Calculated properties

r2SCAN meta-GGA run on interstitial H in amorphous In-Nb oxide (In:Nb = 5:1), mean over sites (remark: a learned potential made the glass; not checked against measurements; leaves out levels buried in the valence band, so may be too shallow; some of its traps are shallow in r2SCAN, and may ionise in a larger cell) finished: filled Kohn-Sham defect level relative to the conduction band minimum (charge -1, as a hydroxyl beside two trapped electrons) = -0.76 eV